formula	system	functional	remark	number of contacts per unit area between film Zr and electrode Ni atoms [per nm²]	minimum distance between Zr in the film and Ni in the electrode [angstrom]	mean separation of film Zr and electrode Ni atoms in contact across the interface [angstrom]
a shorted capacitor of polar (Pca21) Hf0.5Zr0.5O2 (111) between Ni(111) electrodes	6 cation planes thick, ordered alloy, fcc Ni strained to fit the film, abrupt single-domain model, polarization counted from cubic fluorite, at the interface that the polarization points toward	r²SCAN+rVV10	not checked against measurements	17.7	2.88	3.09